First-principles data

| Compound | Space group | Functional | Result |
|---|---|---|---|
| hexagonal AuUGe | #194 | r2SCAN meta-GGA | absolute local spin moment on U including SOC 2.37 μ_B |
| tetragonal InCoTiHf | #99 | r2SCAN meta-GGA | absolute local spin moment on Ti including SOC 0.37 μ_B; absolute local spin moment on Co including SOC 1.63 μ_B; total spin moment (SOC included) 2.11 μB per formula unit |
| Ba4PdTaO8 | Cmmm | r2SCAN meta-GGA | absolute local spin moment on Pd including SOC 0.58 μ_B |
| cubic PtNiF6 | #225 | r²SCAN+U | absolute local spin moment on Ni including SOC 1.74 μ_B |
| rhombohedral CoCm7Cl12 | #148 | r²SCAN+U+rVV10 | absolute local spin moment on Co including SOC 0.89 μ_B |
| orthorhombic ReAlCl8 | #63 | r²SCAN+rVV10 | absolute local spin moment on Re including SOC 1.05 μ_B; total spin moment (SOC included) 1.95 μB per formula unit |
| BiFePtO6 | P-31c | r²SCAN+U | absolute local spin moment on Fe including SOC 3.90 μ_B |
| rhombohedral Mo3TlFr2F12 | #166 | r²SCAN+U | absolute local spin moment on Mo including SOC 1.69 μ_B; total spin moment (SOC included) 3.00 μB per formula unit |
| Fe3CrSn2(PO4)6 | R3 | r²SCAN+U | absolute local spin moment on Fe including SOC 3.98 μ_B; absolute local spin moment on Cr including SOC 2.35 μ_B; total spin moment (SOC included) 2.00 μB per formula unit |
| monoclinic PbCo3P4O14 | #14 | r²SCAN+U | absolute local spin moment on Co including SOC 2.64 μ_B |
| tetragonal SrGaCmO4 | #107 | r2SCAN meta-GGA | Cm spin moment magnitude (with SOC) 6.23 μ_B |
| K2InUBr6 | C2/m | r²SCAN+U | absolute local spin moment on U including SOC 2.68 μ_B; total spin moment (SOC included) 2.90 μB per formula unit |
| triclinic Pa2CsCl8 | #2 | r²SCAN+rVV10 | absolute local spin moment on Pa including SOC 1.18 μ_B; total spin moment (SOC included) 2.83 μB per formula unit |
| rhombohedral Sn2Co3 | #166 | r2SCAN meta-GGA | absolute local spin moment on Co including SOC 1.58 μ_B; total spin moment (SOC included) 4.48 μB per formula unit |
| trigonal EuSr3N2I2 | #156 | r²SCAN+rVV10 | absolute local spin moment on Eu including SOC 6.66 μ_B; total spin moment (SOC included) 6.98 μB per formula unit |
| Cs2PaBr2Cl4 | C2/m | r²SCAN+rVV10 | absolute local spin moment on Pa including SOC 0.86 μ_B; total spin moment (SOC included) 0.94 μB per formula unit |